formula & space group & case & theory & result \\
\hline
barium magnesium arsenide (BaMg$_5$As$_4$) & P$\bar{3}$m1, No. 164 & Mg-site Al, 2d site at (1/3, 2/3, 0.21) & r2SCAN with HSE06 band edges & transition level above valence band (+1/0) 1.37 eV; transition level below conduction band (+1/0) 0.02 eV \\
Cu$_2$Fe$_2$O$_5$S$_2$Sr$_3$ & I4/mmm, No. 139 & (001)-oriented surface, terminated by half a layer of Cu over S, from the bulk band edges & HSE06 & ionization potential 5.6 eV \\